| Compound | Space group | Functional | Volume per atom [A^3/atom] |
|---|---|---|---|
| Sr16Mn7GeMo8O48 | P-1, triclinic | r2SCAN+U | 12.9 |